Simulation summary

1. Zn3In2Te6 (C2): HSE06 hybrid DFT calculated lowest direct bandgap 1.61 eV, calculated band gap in the presence of spin-orbit coupling 1.31 eV